Simulation summary

Task: estimate the r2SCAN+rVV10 result for Zn(N3)2 (space group P21/c).
Answer: zinc electric field gradient (V_zz) 3.59 ×10²¹ V/m², EFG asymmetry parameter η at the Zn site 0.56, magnitude of the Zn quadrupole coupling constant 10.6 MHz and highest zero-field quadrupole resonance frequency of the Zn nuclei 3.01 MHz

Task: estimate the r2SCAN result for tetragonal Sr2Fe2OS2F2 (space group #139).
Answer: oxygen electric field gradient (V_zz) -4.26 ×10²¹ V/m², EFG asymmetry parameter η at the O site 0.13, magnitude of the O quadrupole coupling constant 2.64 MHz, highest zero-field quadrupole resonance frequency of the O nuclei 0.789 MHz, sulfur electric field gradient (V_zz) -2.97 ×10²¹ V/m² and EFG asymmetry parameter η at the S site 0.00